First-principles data

crystal; space group; case; theory; remark; result; lab value
marcasite-type nickel diarsenide; -; -; GGA-PBE; -; "crystal density 6.92 g/cc; E_compound − E_competing phases -36 meV atom⁻¹; cohesive energy of the solid 3.82 eV/atom; density of states at the Fermi level 0.46 per eV per atom"; density 7.088 g/cm³ (marcasite, 298 K)
ordered Hg0.5Cd0.5O; R-3m; -; DD-r²SCANH with spin-orbit coupling; -; calculated band-gap energy 2.52 eV; -
Gd2Ni; P63/mmc; -; r²SCAN; -; volume 26.4 Å³ per atom; -
CrB-type vanadium monoboride; Cmcm; -; r²SCAN; -; net magnetic moment μ 0.00 Bohr magnetons per atom; -
ThCr2Ge2C; P4/mmm; -; GGA-PBE; -; formation energy per atom -0.38 eV/atom; -
Cu deposited at 550 K and 6.2 ML/s on Pd(100) under −2% strain; -; -; GGA-PBE; -; "terrace migration energy Em 0.634 eV; energy barrier for descending a step 0.487 eV"; -
Y2O2Te (yttrium oxytelluride); P-3m1; -; Slack's formula on r²SCAN's elastic constants; -; phonon thermal conductivity at T = 300 K (Slack model) 18.4 W/(m K); -
NaAg2BiCl6; R-3; -; r²SCAN+rVV10; -; volume 25.8 Å³ per atom; -
BaPdBe; P63/mmc; -; a learned potential, on a structure that the potential relaxed and DFT didn't; -; "MLIP-relaxed volume (no DFT relaxation) 23.18 Å³ per atom; E_f (MLIP energy and geometry, not DFT-relaxed) -0.242 eV/atom; MLP-predicted formation energy with respect to competing phases for a structure relaxed by the MLP only, without DFT 215 meV atom⁻¹"; -
TlOCl (thallium(III) oxychloride); Pmmn; -; HSE06+D3; -; calculated band-gap energy 1.95 eV; -
K2Na8O5; I4/m; -; r²SCAN; -; "crystal density 2.46 g/cc; E_compound − E_competing phases 38 meV atom⁻¹; cohesive energy of the solid 2.92 eV/atom"; -
LuSnSbO6; P312; -; r²SCAN; -; calculated min. direct gap 3.67 eV; -
PbZnF6; R-3; -; HSE; -; calculated band-gap energy 4.09 eV; -
Y2PaPO4; R-3m; -; r²SCAN; -; formation energy per atom -3.45 eV/atom; -
Sn2P2Se6 (tin hexaselenohypodiphosphate); P21/c; -; r²SCAN+rVV10; -; "hydrogenic acceptor binding energy 9.01 meV; acceptor Bohr radius 19.5 Å; Eb (hydrogenic donor) 7.16 meV; orbit radius of a donor electron in the hydrogenic model 24.2 Å; static dielectric constant for point-charge screening 39.6"; -
RaBaPd2P2; P21; -; r²SCAN; -; volume 24.6 Å³ per atom; -
CuGaSe2 with 40% CuInSe2, doped with 10^19 cm⁻³ Li, grown at 950 °C with anion share 1 and copper share 1; -; -; VASP (PBEsol); a lower limit; base-10 logarithm of the equilibrium solubility in cm⁻³ 21.50; -
+2% strained Si surface made up of F-Si-Si-Br dimers; -; -; VASP (PBE, half hole); -; 2p core-level shift (CLS) of the right-hand silicon atom 0.58 eV; -
NaLuO2; R-3m; -; r²SCAN; -; formation energy per atom -3.06 eV/atom; -
SrNi2Ge2; I4/mmm; -; r²SCAN; -; "crystal density 6.52 g/cc; E_compound − E_competing phases -16 meV atom⁻¹; cohesive energy of the solid 4.29 eV/atom; density of states at the Fermi level 0.59 per eV per atom"; -
ZrIrSn; P-62c; -; r²SCAN; -; net magnetic moment μ 0.00 Bohr magnetons per atom; -
LiClO3; R-3; -; rev-vdW-DF2; -; volume 11.8 Å³ per atom; -
Rb8Sb2O9; P-1; O(i) center; r²SCAN; -; "single-atom oxygen binding energy in the host 1.16 eV; ΔV_rel(O_i) -5.8 Å³; change in total magnetic moment of the cell on adding one O atom 0.00 μ_B"; -
Ca2MgO2Br2; I4/mmm; -; r²SCAN; -; net magnetic moment μ 0.00 Bohr magnetons per atom; -